First-principles data

* Li2Sc2NiPdPb2 [P-4m2]: r2SCAN CBM effective mass 1.10 m_0
* Hf5SnSb2 [I4/mcm]: r2SCAN CIE L* 74, a* value 3, b* coordinate in CIELAB colour space 4, C*ab 5
* barium tellurate [Pbcn]: r2SCAN CBM effective mass 0.61 m_0
* Sc2Ni3Ge [P63/mmc]: r2SCAN CIE L* 79, a* value -1, b* coordinate in CIELAB colour space 2, C*ab 2